{"compound": "thermal atomic layer deposition of HfSi on the silicon-terminated HfSi(210) surface (lattice parameters b < c < a) using HfBr4 followed by SiH2Cl2", "system": "doses: 10 Pa for 2 s then 100 Pa for 10 s, with 5 s purges", "method": "a mean-field microkinetic model on RPBE//rev-vdW-DF2 (worse than guessing on published processes)", "remark": "this model missed its lab check; some by-products' volatility is assumed; no growth of HfSi; that may be false, as this functional puts deposition too far uphill", "net Hf growth per cycle (400 °C) [atoms/nm²]": 0.00, "net Si growth per cycle (400 °C) [atoms/nm²]": 0.00}
{"compound": "acidic Nb–N hydrolysis of NbO(OH)2-NHNbO(OH)2 (oxidized Nb nitride surface cluster) with H3O⁺(aq)", "system": "reactants plus 3 explicit H2O, etchant conc. 1 M, hydrolysis route", "method": "ωB97M-V/C-PCM//B3LYP-D4", "remark": "this method missed its lab check; includes the metal's uptake of water; the metal may hold too few waters; forms with a further bridge, which can be much lower, were left out", "Gibbs energy of the reactant complex relative to the separated reactants (25 °C) [kJ/mol]": -102.3, "Gibbs energy of the transition state relative to the separated reactants (Nb-N breaks, 25 °C) [kJ/mol]": -79.7, "Gibbs energy of the product complex relative to the separated reactants (25 °C) [kJ/mol]": -148.1}
{"compound": "p(2×2)-O/Ir(111) (0.25 ML, fcc hollow)", "system": "surface Ir atom (bonded to H, O and 9 Ir; 1.2 Å below the adsorbate-free surface's top heavy atom; one of 2 alike) beside reacted SiH2(NMe2)2 (split into C4H12N2Si (on Ir and O), H (on O) and H (on Ir)), surface coverage 0.98 nm⁻²", "method": "r²SCAN+rVV10", "remark": "other products may be lower", "bond length Ir-H [Å]": 1.94, "bond length Ir-O [Å]": 2.06, "shortest bond length Ir-Ir [Å]": 2.65, "longest bond length Ir-Ir [Å]": 2.80}
{"compound": "zinc-blende GaSb", "space_group": "F-43m", "system": "vanadium (V, which isn't a vacancy) on Ga's site, net spin 2 μB at charge 0 and 3 μB at charge -1", "method": "DD-r²SCAN", "remark": "such values missed their lab check", "emission width at 0 K (hole capture at charge -1) [eV]": 0.08}
{"compound": "amorphous ternary oxide containing indium and zinc in a mole ratio of 1 to 5", "system": "Zn atom (bonded to 5 O; to 4 O without the defect; 3.75 Å from the defect) at interstitial H (charge -1; as H on metal; nearest metals Zn at 1.7 Å, Zn at 1.7 Å, Zn at 1.7 Å, Zn at 3.3 Å and Zn at 3.4 Å)", "method": "LAK on r²SCAN geometries", "remark": "such values missed their lab check; a learned potential made the glass; usually not the lowest form at this charge", "quadrupole coupling C_Q of ⁶⁷Zn [MHz]": 19.2}
{"compound": "a Ga vacancy near the interface of Al2O3 on Ga-terminated GaAs(001)", "system": "3.2 Å into the GaAs from interface 1, the upper cation-terminated (001) face of GaAs against Al2O3, at a site bonded to 4 As, Fermi level at the VBM of GaAs, against α-Ga", "method": "r²SCAN", "remark": "one site in one model; includes a wider rearrangement of the stack; not converged with the cell's size; not checked against measurements", "formation energy (charge 0) [eV]": 2.53}
{"compound": "adlayer of atomic Ni on Ni/Si-terminated NiSi(010) (axes b < a < c)", "system": "cell cross-section 1.16 nm^2", "method": "optB88-vdW//rev-vdW-DF2", "remark": "not checked against measurements; the surface itself rearranges; may be far too high, as forms that rebuild the surface were set aside", "mean formation energy per adsorbate (17.3 per nm², against Ni(s)) [eV]": -0.07}
{"compound": "single Nb-for-Si substitution in the terminating Co/Si plane of CoSi2(110)", "method": "rev-vdW-DF2", "remark": "this method missed its lab check on pure metals", "substitution energy (Nb taken from solid Nb, Si returned to solid Si) [eV]": 0.87, "segregation energy (from the like site 3.8 Å deep, negative if this site is favored) [eV]": 0.42}
{"compound": "the reactant complex of the gas-phase abstraction Ta(CH3O)5 + CH3 → Ta(CH3O)4(HCHO) + CH4", "system": "doublet", "method": "ωB97X-D3(BJ)", "C-H distance (bond that the reaction breaks) [Å]": 1.10, "C-H Mayer bond order (bond that the reaction breaks)": 0.96, "C-H distance (bond that the reaction forms) [Å]": 2.88, "C-H Mayer bond order (bond that the reaction forms)": 0.00}
{"compound": "4H-SiC", "space_group": "P63mc", "system": "Si on C's site next to interstitial F, 4H polytype, charge 0, spin 1/2, on the hexagonal site of C, about Cs symmetry, nucleus: Si with 3 C at 1.87 to 1.88 Å and 1 Si at 2.18 Å, 2.18 Å from the atom with the most spin, mean of 2 alike", "method": "r²SCAN on HSE06 geometries", "remark": "this charge is never the stable one; the isotropic part lacks core polarization", "isotropic ²⁹Si hyperfine coupling a [MHz]": -4.03, "axial ²⁹Si hyperfine coupling b (A∥ = a + 2b) [MHz]": -2.76}
{"compound": "amorphous SiO2 with 4.1 OH per nm²", "system": "band of the bend of OH bonded to Si (mixed with the motion of the slab's own bonds; the lower in wavenumber of 2 such; one mode per cell) at the reacting site before the step O-H* + SiHCl3 → O-SiHCl2* + HCl, 1.5 nm² cell", "method": "rev-vdW-DF2", "remark": "such values missed their lab check in r2SCAN+rVV10; one small patch, and a learned potential made the glass; less sure, as it couples to atoms that were held", "harmonic wavenumber [cm-1]": 817}
{"compound": "•N=Si2 center near the interface of Si2N2O on Si(001)", "system": "0.9 Å into the amorphous Si2N2O from interface 1, total charge +1, reaction: N-H → bare N + H in a nearby bond", "method": "HSE", "remark": "one path at one site in one model; the atom ends bonded to another, not bare; an end point may not be fully relaxed; not checked against measurements", "energy of the final state relative to the neutral passivated site alone and a hole at the valence edge of Si [eV]": 1.97}
{"compound": "the reaction Ru(dmpd)2* + O* → Ru(CH3C(CH2)CHC(CH2)CH2)(dmpd)* + OH* on Ru(10-15) precovered with 5.9 O per nm²", "system": "1.69 nm² cell, dmpd: 2,4-dimethylpentadienyl", "method": "r²SCAN+rVV10//rev-vdW-DF2", "remark": "the same calculation in rev-vdW-DF2 missed its lab check on clean surfaces' barriers; the layer rearranges into a higher form than its reference, and a lower one may exist; the search may have missed a lower arrangement of the layer", "activation barrier from the separately adsorbed reactants [eV]": 1.41}
{"compound": "N(CH3)2-precovered Mo(110) (4.5 N(CH3)2 per nm²) with adsorbed N2", "system": "cell cross-section 1.12 nm^2", "method": "r²SCAN+rVV10//rev-vdW-DF2", "remark": "the same calculation in rev-vdW-DF2 missed its lab check on clean surfaces", "adsorption energy (negative if bound) [eV]": -1.49, "change in adsorption energy from the clean surface (positive if weaker) [eV]": 0.31}
{"compound": "gaseous Si(allyl)Cl3", "system": "name: (allyl)trichlorosilane", "method": "G0W0@ωB97X-D3(BJ)//ωB97X-D3(BJ)", "binding energy of occupied level 13 (counted from the highest, with levels of like energy grouped) [eV]": 19.2}
{"compound": "amorphous InGaZnO4 with 6.9 OH per nm²", "system": "band of the bend of OH bonded to Ga and In (the 4th highest in wavenumber of 4 such; 2 modes per cell) at the reacting site after the step O-H* + WF6 → O-WF5* + HF, 1.2 nm² cell", "method": "rev-vdW-DF2", "remark": "not checked against measurements; one small patch, and a learned potential made the glass; the product may have lower forms", "infrared intensity (per cell, field normal to the surface) [km/mol]": 8.7}